Y5SiTe5 (space group C2/m) by r2SCAN+rVV10 → G 35 GPa, elastic modulus 87 GPa
NiTbSi2 (space group Cmcm, #63) by r2SCAN meta-GGA → G 74 GPa, elastic modulus 187 GPa
CdSiO3 (space group P21/c, #14) by r2SCAN+rVV10 → G 43 GPa, elastic modulus 116 GPa
Zn5La2Si3 (space group P4mm, #99) by DFT (PBEsol) → G 54 GPa, elastic modulus 136 GPa
Na5InSe4 (space group Pbca) by r2SCAN+rVV10 → G 10 GPa, elastic modulus 26 GPa
Cu2Gd2O5 (space group Pbam, #55) by r2SCAN meta-GGA → G 51 GPa, elastic modulus 138 GPa
CdTlRbSe3 (space group C2, #5) by r2SCAN+rVV10 → G 10 GPa, elastic modulus 26 GPa
Sb4Se3S3 (space group P21/m, #11) by r2SCAN+rVV10 → G 14 GPa, elastic modulus 36 GPa
MgO2 (space group Pa-3) by r2SCAN meta-GGA → G 94 GPa, elastic modulus 230 GPa
Rh3CrO6 (space group R-3, #148) by r2SCAN meta-GGA → G 111 GPa, elastic modulus 290 GPa
ZnSi3P2 (space group I-4m2) by r2SCAN meta-GGA → G 61 GPa, elastic modulus 151 GPa
CoNi3O4 (space group Pm-3m, #221) by r2SCAN+U → G 100 GPa, elastic modulus 260 GPa
Be4P2S (space group I-4m2) by r2SCAN+rVV10 → G 78 GPa, elastic modulus 184 GPa
CaRb4P (space group P-3m1, #164) by r2SCAN meta-GGA → G 2 GPa, elastic modulus 5 GPa
TiMoN2 (space group Pmmn) by r2SCAN meta-GGA → G 216 GPa, elastic modulus 532 GPa
SnPTe3 (space group R-3, #148) by r2SCAN meta-GGA → G 4 GPa, elastic modulus 12 GPa
AlGaTb (space group P-6m2, #187) by r2SCAN meta-GGA → G 57 GPa, elastic modulus 137 GPa
AlGaAg2Te4 (space group I-42m, #121) by r2SCAN+rVV10 → G 16 GPa, elastic modulus 44 GPa
MnZn4O5 (space group I-4m2, #119) by r2SCAN+U → G 37 GPa, elastic modulus 102 GPa
Mg2Sr2Li5O2F9 (space group P21/m, #11) by r2SCAN meta-GGA → G 47 GPa, elastic modulus 119 GPa
LiNiGa2 (space group Fm-3m) by r2SCAN meta-GGA → G 56 GPa, elastic modulus 143 GPa
Ti4CsGe2Si2Te4 (space group Cmmm, #65) by r2SCAN meta-GGA → G 28 GPa, elastic modulus 68 GPa
SnOsZrMg (space group F-43m, #216) by r2SCAN meta-GGA → G 54 GPa, elastic modulus 144 GPa
AgAuSb2Te4 (space group C2/c) by r2SCAN meta-GGA → G 11 GPa, elastic modulus 27 GPa
Mo2SiSe2S4 (space group P21/m, #11) by r2SCAN+rVV10 → G 35 GPa, elastic modulus 85 GPa
In4Mg2Se3S5 (space group Cm, #8) by r2SCAN+rVV10 → G 26 GPa, elastic modulus 70 GPa
BeZn3S4 (space group Pmn21, #31) by r2SCAN meta-GGA → G 42 GPa, elastic modulus 107 GPa
CuMg2AlTe4 (space group I-42m) by r2SCAN+rVV10 → G 18 GPa, elastic modulus 47 GPa
HfRu2Si (space group Fm-3m, #225) by r2SCAN+rVV10 → G 126 GPa, elastic modulus 323 GPa
AlGaTe3 (space group Cmc21, #36) by r2SCAN meta-GGA → G 18 GPa, elastic modulus 44 GPa
Sn2LiS4 (space group Fd-3m, #227) by r2SCAN+rVV10 → G 16 GPa, elastic modulus 44 GPa
TaNi3Li3O7 (space group R3, #146) by r2SCAN+U → G 88 GPa, elastic modulus 220 GPa